Crystal & Space group & Case & measured & Functional & Remark & Result \\
\hline
hexagonal Ti2Mn3Si & P6_3/mmc & - & - & PBEsol+SOC & - & calculated band gap 0.00 eV \\
rhombohedral SrNiAl2 & R-3m & - & - & r2SCAN & - & density of states within about 0.2 eV of the Fermi level 0.695 states/eV per atom; mean Fermi velocity 4.075 10⁵ m/s \\
cubic Pt7Al & Fm-3m & neutral missing Pt atom (next to 12 Pt), 32-atom cell, Al-rich & - & PBEsol & - & formation energy 1.05 eV \\
monoclinic BaCaAuO2Cl & P2/m & - & - & r²SCAN+D3(BJ) & - & mean electronic relative permittivity 3.682; long-wavelength refractive index (mean over directions) 1.919 \\
gamma′-Ni3Al & Pm-3m & - & saturation moment per atom 0.0575 μB (L12) & r2SCAN & - & magnetic moment 0.22 μB per atom \\
Pd3In2Sb & - & (110)-cut slab, about 12 Å thick (on the ordered crystal's own axes), with Tl for the outermost In & - & PBEsol & - & density of states within about 0.2 eV of the Fermi level 0.466 states/eV per atom \\
trigonal dilithium hexafluorozirconate (11-20) & - & 5.0 Å film & - & r²SCAN+D3(BJ)-ATM & - & electron affinity 2.03 eV \\
orthorhombic Cr2TiHf2N5 & Imm2 & - & - & SevenNet-0 (machine-learned potential) & - & volume 10.3 Å³ per atom \\
Cu2SeTe & I-42d & - & - & PBEsol & - & reflectance at 589 nm 78.66 %; refractive index at 589 nm 0.322; extinction coefficient at 589 nm 2.069; refractive index at 193 nm 1.532; extinction coefficient at 193 nm 1.702 \\
tetragonal HfFeGe (001) & I4/mmm & 19.7 Å film & - & PBEsol & - & work function 3.37 eV \\
TiIrSi & Pnma & Li substituting for Ti, 1 in 8 & - & r²SCAN+rVV10 & - & density of states within about 0.4 eV of the Fermi level 0.557 states/eV per atom \\
tetragonal NbRhAl2 (110) & P4/mmm & 8.3 Å film & - & r2SCAN & - & mean distance to the nearest neighbour 2.587 Å; distance between the film's outermost nuclei 6.329 Å; shortest distance between two atoms 2.513 Å \\
monoclinic In5NP4 & Cm & - & - & M08-SO & - & calculated widest gap near the Fermi level 1.433 eV; calculated gap between filled and empty levels 1.433 eV \\
La2PTe & R-3m & neutral Te vacancy, 28-atom cell, from the pure elements & - & HSE06 & doubtful: it includes the strain energy of another functional's geometry & formation energy 4.25 eV \\
LaY5Al4 & P4/mmm & - & - & r²SCAN+SOC & - & density of states within about 0.2 eV of the Fermi level 0.583 states/eV per atom \\
orthorhombic CdHgZnS3 & Pmm2 & - & - & r²SCAN+D3(BJ)-ATM & - & calculated widest gap near the Fermi level 1.069 eV; calculated gap between filled and empty levels 1.069 eV \\
tetragonal Hf4ZrC5 & I4/m & - & - & HSE06 & doubtful: it includes the strain energy of another functional's geometry & formation energy -1.05 eV per atom \\
cubic AuSnSb (001) & P2_13 & 10.0 Å film & - & r²SCAN+SOC & doubtful: it includes the strain energy of another functional's geometry & surface energy 0.47 J/m² \\
tetragonal LaSi2TaO8 & I-4 & neutral native Si interstitial, 24-atom cell & - & r2SCAN & - & net spin moment of the cell 0.000 μB \\
monoclinic MnSnSe4 & C2/m & two-dimensional crystal, 2 layers & - & PBEsol+SOC & - & density of states within about 0.2 eV of the Fermi level 0.286 states/eV per atom; largest spin moment on one atom 3.024 μB; largest orbital moment on one atom, in size 0.036 μB \\
rhombohedral CdAl2SnO6 & R3 & - & - & r2SCAN & - & lattice constant a 5.141 Å; lattice constant c 13.44 Å \\
NaLiSiH6 & P312 & neutral Na-on-Si antisite, 72-atom cell & - & HSE06 & doubtful & net spin moment of the cell 0.257 μB; largest spin moment on one atom 0.015 μB \\
hexagonal TiAl2 (10-10) & P6_3/mmc & 8.8 Å film & - & HSEsol & doubtful: it includes the strain energy of another functional's geometry & surface energy 1.77 J/m² \\
trigonal Ag4CuIn (11-20) & P3m1 & 5.9 Å film & - & HSE06 & - & work function 4.19 eV \\